Computed values

| crystal | space group | functional | volume [Å³ per atom] |
|---|---|---|---|
| tetragonal HgAs2 | I4122, No. 98 | r2SCAN+D4 | 25.5 |